Simulation summary

According to DFT-HSE06, FeSi2O6 (#15) has a calculated bandgap in the monolayer limit of 2.82 eV.
At the DFT-HSE06 level, C3H5KN4O3S (#14) shows a calculated bandgap in the monolayer limit of 6.06 eV.
According to r2SCAN+rVV10, CoVSe4 (#8) has a calculated bandgap in the monolayer limit of 0.00 eV.
At the r2SCAN+rVV10 level, C12H8CuN4O2 (#4) shows a calculated bandgap in the monolayer limit of 1.38 eV.
According to DFT-HSE06, Pb5Sb2S8 (#164) has a calculated bandgap in the monolayer limit of 0.79 eV.
At the DFT-HSE06 level, indium oxyfluoride (#59) shows a calculated bandgap in the monolayer limit of 3.98 eV.
At the DFT-HSE06 level, Ni2CoCl6 (#12) shows a calculated bandgap in the monolayer limit of 4.18 eV.
According to DFT-HSE06, PdTeO3 (#12) has a calculated bandgap in the monolayer limit of 1.45 eV.